{"formula": "orthorhombic ordered Hf₀.₂₅Ti₀.₂₅Zr₀.₅O₂", "sg": "#21", "xc": "HSEsol", "calculated largest gap near EF [eV]": 4.564, "calculated E_LUMO − E_HOMO [eV]": 4.564}
{"formula": "O3-NaScO₂", "case": "(112̄0) face, 6.3 Å slab", "xc": "RPBE", "remark": "doubtful: it includes the strain energy of another functional's geometry", "surface energy σ [J/m^2]": 1.28}
{"formula": "monoclinic intermetallic Fe₂CoNi", "sg": "#8", "case": "(010) face, 7.5 Å slab", "xc": "EAM (force field)", "surface energy σ [J/m^2]": 1.93}
{"formula": "spinel CuCo₂S₄", "case": "P at the S position (PS), x_P = 6.25%", "xc": "PBE", "unit-cell parameter a [Å]": 9.468, "avg. dopant–NN distance (4 neighbors) [Å]": 2.247, "change in average atomic volume [%]": -0.165}
{"formula": "tetragonal intermetallic LiCaMg₂", "sg": "#123", "case": "(110) face, 7.7 Å slab", "xc": "PBEsol", "surface energy σ [J/m^2]": 0.74}
{"formula": "monoclinic NdYTa₂O₈ (neodymium yttrium tantalum oxide)", "sg": "#3", "xc": "SevenNet-l3i5 (machine-learned potential)", "GH [GPa]": 63.08, "Young's modulus (Voigt–Reuss–Hill average) [GPa]": 163.2, "largest normal-mode wavenumber at the simulation cell's Brillouin-zone center [cm⁻¹]": 781.3, "formation energy referenced to the P2/c phases of NdTaO₄ and YTaO₄ [meV atom⁻¹]": 4.386}
{"formula": "ZrTiGe2Si2", "sg": "C2", "case": "(100) surface, 4.4 Å film", "xc": "r²SCAN", "surface energy σ [J/m^2]": 1.25}
{"formula": "GaAlO3", "sg": "R-3", "case": "(0001) surface, 4.5 Å film", "xc": "PBE", "ionization energy [eV]": 5.88}
{"formula": "rhombohedral ordered Na₀.₇₅Li₀.₂₅NbO₃", "sg": "#146", "xc": "SevenNet-l3i5 (machine-learned potential)", "bulk modulus [GPa]": 88}
{"formula": "sinoite (Si₂N₂O)", "case": "Sb at the Si position (SbSi), 1 in every 12 substituted", "xc": "PBEsol", "remark": "doubtful", "substitutional energy [eV]": 6.21}
{"formula": "InGaNAs", "case": "(112̄0) surface slab, approximately 8 Å thick, indexed in the ordered unit cell, with P on the outermost As sites", "xc": "HSE06", "ionization energy [eV]": 5.63}
{"formula": "cubic PbTe (lead telluride)", "sg": "#225", "case": "(110) face, 9.0 Å slab", "xc": "r²SCAN+rVV10", "ionization energy [eV]": 4.92, "measured": "PbTe (Fm-3m): ionisation energy = 5 eV (photoemission threshold)"}
{"formula": "rhombohedral AuFeSe₂ (gold iron selenide)", "sg": "#160", "xc": "SevenNet-0 (machine-learned potential)", "GH [GPa]": 10.33, "Young's modulus (Voigt–Reuss–Hill average) [GPa]": 28.30, "elastic stiffness coefficient c11 [GPa]": 48.78, "elastic stiffness coefficient c12 [GPa]": 25.42, "elastic stiffness coefficient c13 [GPa]": 28.43, "elastic stiffness coefficient c33 [GPa]": 67.06}
{"formula": "rhombohedral ordered In₀.₂Ga₀.₈Sb", "sg": "#160", "case": "(112̄0) face, 6.6 Å slab", "xc": "RPBE", "remark": "doubtful: it includes the strain energy of another functional's geometry", "surface energy σ [J/m^2]": 0.34}
{"formula": "rhombohedral In₂Te₃ (indium telluride)", "sg": "#166", "case": "As at the Te position (AsTe) (6-fold site), 1 in every 21 substituted", "xc": "PBE+D3(BJ)", "substitutional energy [eV]": 0.81}
{"formula": "monoclinic ordered Hf₀.₃₇₅Zr₀.₁₂₅Ti₀.₅Si", "sg": "#6", "xc": "PBEsol", "density of states within about 0.4 eV of the Fermi energy [states/eV per atom]": 0.362}
{"formula": "PbBrI", "sg": "R3m", "case": "sheet, 2 layers", "xc": "r²SCAN+rVV10", "remark": "doubtful", "ionization energy [eV]": 6.66}
{"formula": "orthorhombic TiSi (titanium silicide)", "sg": "#65", "xc": "r²SCAN", "unit-cell parameter a [Å]": 3.651, "length of lattice vector b [Å]": 4.144, "lattice parameter c [Å]": 3.808, "ρ [g/cm3]": 4.378, "avg. NN distance rNN [Å]": 2.638, "shortest interatomic distance [Å]": 2.638, "measured": "TiSi (Pnma): density = 4.32 g/cm³ (X-ray)"}
{"formula": "rhombohedral ordered NaTa₀.₅Nb₀.₅O₃", "sg": "#146", "case": "Mn at the Na position (MnNa) (site 2 of 2), 1 in every 6 substituted", "xc": "PBE", "remark": "doubtful: the moment doesn't fit the electron count, so bands are partly filled on this k-mesh", "calculated largest gap near EF [eV]": 1.520, "calculated E_LUMO − E_HOMO [eV]": 0.000}
{"formula": "rhombohedral PbSiGe₂", "sg": "#160", "case": "(112̄0) face, 6.2 Å slab", "xc": "PBE", "remark": "doubtful: it includes the strain energy of another functional's geometry", "surface energy σ [J/m^2]": 0.50}
{"formula": "monoclinic ordered ScTa₀.₅Nb₀.₅O₄", "sg": "#5", "xc": "PBE", "ρ [g/cm3]": 6.032, "avg. NN distance rNN [Å]": 1.943, "unit-cell parameter a [Å]": 6.822, "length of lattice vector b [Å]": 10.74, "lattice parameter c [Å]": 4.967, "conventional unit-cell parameter β [degrees]": 131.9}
{"formula": "LiInO2", "sg": "I41/amd", "case": "(110) surface, 6.1 Å film", "xc": "PBEsol", "conduction band minimum below the vacuum level [eV]": 3.78}
{"formula": "TaCr2", "sg": "P63/mmc", "xc": "PBEsol", "density of states within about 0.4 eV of the Fermi energy [states/eV per atom]": 0.948}
{"formula": "trigonal ordered Mg₀.₅Zn₀.₅Se", "sg": "#156", "case": "(112̄0) face, 8.2 Å slab", "xc": "PBE", "conduction band minimum below the vacuum level [eV]": 3.57}